When the initial uptake of methylsilane with no inhibitor on Si0.5Ge0.5(100)-(2×1), with one H on each dimer atom versus amorphous SiO2 with 4.1 OH per nm² (gas-phase precursor at a pressure of 10 Pa) is calculated with transition-state theory on r2SCAN+rVV10 (no better than guessing on published processes) (remark: this method missed its lab check on sticking probabilities; first steps on ideal surfaces, not a film's selectivity; one patch of a glass that a learned potential made; the slab has a lower form; this approach missed its lab check on selectivity), the log10 of the uptake rate on H-terminated SiGe over that on SiO2 (400 °C) is -4.4, the log10 of the uptake rate on H-terminated SiGe over that on SiO2 (500 °C) is -3.8 and the log10 of the uptake rate on H-terminated SiGe over that on SiO2 (600 °C) is -3.3.